Calculated properties

Sc4P3Se in Pm-3m by r²SCAN (remark: without LO-TO splitting) -> maximum zone-center phonon frequency (no LO-TO splitting) 311 cm-1
ZnSeF in C2, No. 5, (001) plane strained biaxially by +0.8% by PBEsol -> strain energy E$_s$ 0.445 meV/atom, mean biaxial stress (tension positive) 0.421 GPa
VAuGa in P-62m by optB86b-vdW+SOC (remark: not the ground state) -> magnetization M 0.79 μ_B/atom
PtAl$_3$La$_4$Ge$_4$ in C2, No. 5 by HSE06 -> average DOS within approximately ±0.4 eV of the Fermi level 0.351 states/eV per atom, E$_{mix}$ (ref. LaAlGe and LaPtGe, both I41md) 2.024 meV/atom
Zn$_3$Mg$_3$S$_2$Se$_2$Te$_2$ in P1, No. 1 by B1WC -> calculated bandgap energy 2.24 eV
GaCo$_2$Ge in Fm$\bar{3}$m, No. 225, (001) plane strained biaxially by +4.5% by HSE06 -> V/N 12.5 A^3/atom
Sb4S5 in P21, at 1 GPa by r2SCAN+D3(BJ) -> lattice parameter along the a axis 6.786 Å, unit-cell parameter b 11.76 Å, lattice constant c 6.783 Å, mass per unit volume 4.382 g/cc, ⟨d$_{NN}$⟩ 2.441 Å, distance from antimony to the closest atom in its first coordination shell 2.429 Å
Pd$_3$Pt$_4$Si in I4/mmm, No. 139, +3.38% shear, axes [110] and [001] by HSE06 -> calculated bandgap energy 0.00 eV
GaAlBP3 in C2221 by LDA -> formation energy per atom -0.39 eV atom⁻¹
indium monobismuthide in P4/nmm, No. 129, +2.25% shear, axes [100] and [001] by r²SCAN (remark: doubtful: it relaxed to a cell whose proportions differ from the given one's by over 8%) -> calculated bandgap energy 0.00 eV
Sc$_3$As$_2$S in Immm, No. 71 by r²SCAN -> distance from Sc to its farthest first-shell neighbor 2.697 Å
WTa$_2$HfO$_{10}$ in P4, No. 75, at the lattice parameters of HfV$_2$WO$_{10}$ by HSE06 -> lowest zone-center optical phonon frequency (negative if imaginary) 61.51 cm-1
D022 VAl3 in I4/mmm, -1.6% uniaxial strain along [100] by MACE-MPA-0 (machine-learned potential) -> V/N 14.2 A^3/atom
LiPd$_2$Ca$_2$ in Immm, No. 71 by r²SCAN -> electrical resistivity at 300 K 6.7 micro-ohm cm
Sc$_2$YLi$_3$S$_3$Te$_3$ in P31m, No. 157, (10$\bar{1}$0) plane strained biaxially by -0.8% by r²SCAN -> strain energy E$_s$ 0.862 meV/atom, mean biaxial stress (tension positive) -0.698 GPa
AlHgSF in P3m1, No. 156 by LDA -> hole conductivity effective mass (directional harmonic mean) 0.575 m0
ordered Si$_{0.125}$Ge$_{0.875}$ in Pmm2, No. 25 by HSE06 -> formation energy per atom 0.01 eV atom⁻¹
FeCoO$_3$ in R3c, No. 161 by rVV10 -> maximum site-projected spin moment 1.153 μ_B
TiHfGe$_2$C$_4$ in P3m1, No. 156 by r²SCAN (remark: without LO-TO splitting) -> maximum zone-center phonon frequency (no LO-TO splitting) 756 cm-1
barium zinc oxide in Cmcm, No. 63 by DD-r2SCANH -> calculated bandgap energy 4.92 eV
SnLiP in R$\bar{3}$m, No. 166, at the lattice parameters of LiSnAs by r2SCAN+D3(BJ) (remark: doubtful: the gap is so narrow that the bands may be crossed or inverted) -> calculated bandgap energy 0.12 eV
antiperovskite SnSc$_3$C by r²SCAN -> electrical resistivity at 300 K 25.5 micro-ohm cm
AuN2Te in No. 2 by optB88-vdW -> G$_{Hill}$ 4.21 GPa, Hill Young's modulus E$_H$ 11.18 GPa, Poisson's ratio ν$_H$ in the Hill approximation 0.327
Nb2MoCo in P4/mmm, +2.4% uniaxial strain along [001] by SevenNet-l3i5 (machine-learned potential) -> strain energy E$_s$ 1.903 meV/atom, σ$_{uniaxial}$ (tensile > 0) 1.528 GPa